Computed values

We ran r2SCAN+U on triclinic VTiO4 in P1, triclinic and found that its hole mass (at 19° from [1−10]) is 4.3 m_e, its hole mass (at 8° from [110]) is 9.8 m_e and its hole mass (at 8° from the normal to the ab plane) is 19 m_e.
We ran r2SCAN+rVV10 on triclinic AuS2Cl2 in P-1, triclinic and found that its hole mass (at 14° from [011]) is 0.33 m_e, its hole mass (at 22° from [1−11]) is 2.9 m_e and its hole mass (at 12° from the normal to the bc plane) is 4.3 m_e.
When monoclinic C13H15NOS2 in P2_1, monoclinic is calculated with r2SCAN+rVV10, the hole mass (along b) is 29 m_e.
When tetragonal Sn2HgMgAs4 in I-4, tetragonal is calculated with r2SCAN+rVV10, the hole mass (in the ab plane) is 0.47 m_e and the hole mass (along c) is 0.44 m_e.